| Formula | Space group | Case | Method | Remark | Result | lab value |
|---|---|---|---|---|---|---|
| 4H-Ge(0001) surface | - | 19.7 Å film with H-terminated surfaces | PET-OMAD-S (machine-learned potential) | - | γ (relative to bulk and molecular H2) 0.273 J m⁻² | - |
| monoclinic Fe6Mn(100) surface | C2/m, #12 | thickness t = 8.7 Å | BLYP | - | work function Φ 3.7 eV | - |
| tetragonal InSc2YN4 | I4/mmm, #139 | - | PBEsol | - | lattice parameter a 4.641 angstrom; c-axis lattice parameter 9.213 angstrom; ρ 5.852 g/cm³; mean NN distance 2.303 angstrom; smallest interatomic separation 2.302 angstrom | - |
| cubic Cd3Nb2P4 | P-43m, #215 | Ag-for-Cd substitution (AgCd), 1-in-12 replacement | PBEsol | - | DOS within ~0.4 eV of EF 0.558 states/eV per atom | - |
| hexagonal ordered Ta0.5Nb0.5C | P-6m2, #187 | neutral native Ta interstitial (Ta_i), 32-atom cell, chemical potentials of the pure elements | PBEsol | - | defect formation enthalpy ΔHf 4.6 eV | - |
| CdCl2-type NiCl2 | R-3m, #166 | atomically thin sheet, 2 monolayers | LDA | - | ionization potential (IP) 6.5 eV | - |
| rock-salt GaN(001) surface | - | thickness t = 8.5 Å | HSE06 | - | calculated electronic band gap 1.3 eV | bulk GaN (hexagonal): band gap = 3.4 eV (298 K, direct, approximate) |
| cubic PbF2(111) surface | - | thickness t = 6.9 Å | HSE06 | - | calculated electronic band gap 5.8 eV | bulk PbF2 (CaF2 type, Fm-3m): band gap = 5.0 eV (approximate) |
| orthorhombic CdNa(010) surface | Pmmn, #59 | thickness t = 13.1 Å | PBE+D2 | - | work function Φ 2.8 eV | - |
| CsCl-type CsI(110) surface | - | thickness t = 15.9 Å | LDA | - | ionization potential (IP) 5.1 eV | CsI (Pm-3m): ionisation energy = 6.45 eV (photoelectric threshold) |
| W2RuIrO8 | Cmm2 | neutral Ru-on-W antisite (site 2 of 2), 24-atom cell | PBEsol | doubtful: the average over energy may be far from the value at the Fermi level itself, and can even change the other way | DOS within ~0.4 eV of EF 0.351 states/eV per atom | - |
| Cd2SeTe | P3m1 | - | PBEsol | doubtful: it includes the strain energy of another functional's geometry | heat of formation -0.5 eV per atom | - |
| orthorhombic CuSrBaO3 | Imm2, #44 | - | SevenNet-0 (machine-learned potential) | - | atomic volume 16 Å^3/atom | - |
| monoclinic Hg2BaSi2Se7 | Pc, #7 | neutral native Ba interstitial (Ba_i), 24-atom host supercell | PBEsol | - | maximum displacement of a host atom from its unrelaxed position 4.519 angstrom | - |
| monoclinic ZnMgHg6S6Se2 | Cm, #8 | - | r²SCAN | doubtful | heat of formation -0.5 eV per atom | - |
| orthorhombic ordered W0.5Mo0.5Te2 | Pmn21, #31 | atomically thin sheet, number of layers: 1 | r2SCAN+rVV10 | - | work function Φ 4.7 eV | - |